Calculated properties

Compound & Space group & Method & Result \\
\hline
SrCa2MgPd & P4/mmm & r2SCAN & minimum magnesium–palladium bond distance d_min 2.69 Å; minimum calcium–palladium bond distance d_min 2.80 Å; minimum strontium–calcium bond distance d_min 3.88 Å \\
KPbPu2Cl8 & P2/m & r2SCAN+U & minimum plutonium–chlorine bond distance d_min 2.78 Å; minimum lead–chlorine bond distance d_min 2.87 Å; minimum potassium–chlorine bond distance d_min 3.06 Å \\
BaCu(SeO4)2 & P-1 & r2SCAN & minimum selenium–oxygen bond distance d_min 1.63 Å; minimum copper–oxygen bond distance d_min 1.98 Å; minimum barium–oxygen bond distance d_min 2.90 Å \\
Sr2YbOsO6 & P21/c & r2SCAN & minimum osmium–oxygen bond distance d_min 1.96 Å; minimum ytterbium–oxygen bond distance d_min 2.19 Å; minimum strontium–oxygen bond distance d_min 2.53 Å \\
SrAg6In2 & P4/mmm & r2SCAN & minimum silver–indium bond distance d_min 2.77 Å; shortest Ag–Ag bond length 2.84 Å; minimum strontium–indium bond distance d_min 3.60 Å \\
Sc2MgPd9 & P4/mmm & r2SCAN & minimum magnesium–palladium bond distance d_min 2.79 Å; shortest Pd–Pd bond length 2.79 Å; minimum scandium–palladium bond distance d_min 2.79 Å \\
La9Rh4Ir2 & P-3c1 & r2SCAN & minimum lanthanum–rhodium bond distance d_min 2.88 Å; minimum lanthanum–iridium bond distance d_min 2.90 Å \\
Cs3Ac(PO4)2 & P21/m & r2SCAN & minimum phosphorus–oxygen bond distance d_min 1.53 Å; minimum actinium–oxygen bond distance d_min 2.50 Å; minimum cesium–oxygen bond distance d_min 2.99 Å \\
Ca6Sb2ON & Fm-3m & r2SCAN & minimum calcium–nitrogen bond distance d_min 2.39 Å; minimum calcium–oxygen bond distance d_min 2.43 Å; minimum calcium–antimony bond distance d_min 3.40 Å \\
BaNi3Ge2 & P63/mmc & r2SCAN & minimum nickel–germanium bond distance d_min 2.35 Å; shortest Ni–Ni bond length 2.53 Å; minimum barium–germanium bond distance d_min 3.34 Å \\
EuMo2Ge2N & P4/mmm & r2SCAN & minimum molybdenum–nitrogen bond distance d_min 2.08 Å; shortest Ge–Ge bond length 2.44 Å; minimum europium–nitrogen bond distance d_min 2.85 Å \\
Ag4P3Se4 & P-1 & r2SCAN & minimum phosphorus–selenium bond distance d_min 2.23 Å; minimum silver–phosphorus bond distance d_min 2.39 Å; minimum silver–selenium bond distance d_min 2.53 Å \\
Na2USe4 & Cmmm & r2SCAN+rVV10 & minimum uranium–selenium bond distance d_min 2.61 Å; minimum sodium–selenium bond distance d_min 2.94 Å \\
Cs2KIrCl6 & Fm-3m & r2SCAN+rVV10 & minimum iridium–chlorine bond distance d_min 2.35 Å; minimum potassium–chlorine bond distance d_min 2.92 Å; minimum cesium–chlorine bond distance d_min 3.73 Å \\
ZnCl2 & P42/nmc & r2SCAN+rVV10 & minimum zinc–chlorine bond distance d_min 2.27 Å \\
Ni2AuSn & Fm-3m & r2SCAN & minimum nickel–gold bond distance d_min 2.66 Å; minimum nickel–tin bond distance d_min 2.66 Å \\
YNiPdGe2 & I-4m2 & r2SCAN & minimum nickel–germanium bond distance d_min 2.43 Å; minimum palladium–germanium bond distance d_min 2.43 Å; minimum yttrium–germanium bond distance d_min 3.18 Å \\
Cu2MnInSe4 & I-42m & r2SCAN & minimum copper–selenium bond distance d_min 2.41 Å; minimum manganese–selenium bond distance d_min 2.49 Å; minimum indium–selenium bond distance d_min 2.61 Å \\
Sr2LaF8 & Immm & r2SCAN & shortest F–F bond length 2.01 Å; minimum lanthanum–fluorine bond distance d_min 2.47 Å; minimum strontium–fluorine bond distance d_min 2.49 Å \\
C14H12ClNO2 & P-1 & r2SCAN+rVV10 & minimum hydrogen–oxygen bond distance d_min 1.01 Å; minimum hydrogen–nitrogen bond distance d_min 1.02 Å; minimum carbon–hydrogen bond distance d_min 1.08 Å; minimum carbon–oxygen bond distance d_min 1.25 Å; minimum carbon–nitrogen bond distance d_min 1.37 Å; shortest C–C bond length 1.38 Å \\
Nb3TeAt7 & P3m1 & r2SCAN+rVV10 & minimum niobium–tellurium bond distance d_min 2.71 Å; minimum niobium–astatine bond distance d_min 2.84 Å \\
Sc6InBi & P4/mmm & r2SCAN & minimum scandium–indium bond distance d_min 3.18 Å; shortest Sc–Sc bond length 3.18 Å; minimum scandium–bismuth bond distance d_min 3.22 Å \\
RhIr2Sn4 & C2/m & r2SCAN & minimum iridium–tin bond distance d_min 2.59 Å; minimum rhodium–tin bond distance d_min 2.64 Å \\
Sr3Pa2ZrN6 & C2/m & r2SCAN & minimum zirconium–nitrogen bond distance d_min 2.34 Å; minimum protactinium–nitrogen bond distance d_min 2.35 Å; minimum strontium–nitrogen bond distance d_min 2.69 Å \\
Fr2AsOF5 & I4mm & r2SCAN & minimum arsenic–oxygen bond distance d_min 1.66 Å; minimum arsenic–fluorine bond distance d_min 1.81 Å; minimum francium–oxygen bond distance d_min 3.25 Å \\
MgGeF6 & P312 & r2SCAN & minimum germanium–fluorine bond distance d_min 1.80 Å; minimum magnesium–fluorine bond distance d_min 2.00 Å \\
RbNi(CO3)2 & C2/c & r2SCAN+U & minimum carbon–oxygen bond distance d_min 1.27 Å; minimum nickel–oxygen bond distance d_min 2.00 Å; minimum rubidium–oxygen bond distance d_min 2.76 Å \\
BaCaGeO4 & P21/m & r2SCAN & minimum germanium–oxygen bond distance d_min 1.74 Å; minimum calcium–oxygen bond distance d_min 2.34 Å; minimum barium–oxygen bond distance d_min 2.54 Å \\
Na4Sr3P4 & Immm & r2SCAN & shortest P–P bond length 2.30 Å; minimum sodium–phosphorus bond distance d_min 2.81 Å; minimum strontium–phosphorus bond distance d_min 3.16 Å \\
K2GeSe2S & P-1 & r2SCAN+rVV10 & minimum germanium–sulfur bond distance d_min 2.29 Å; minimum germanium–selenium bond distance d_min 2.30 Å; minimum potassium–selenium bond distance d_min 3.25 Å \\
HgPuBr6 & C2/m & r2SCAN+rVV10 & minimum plutonium–bromine bond distance d_min 2.71 Å; minimum mercury–bromine bond distance d_min 2.75 Å \\
CsHgScI6 & C2 & r2SCAN+rVV10 & minimum mercury–iodine bond distance d_min 2.73 Å; minimum scandium–iodine bond distance d_min 2.82 Å; minimum cesium–iodine bond distance d_min 3.74 Å \\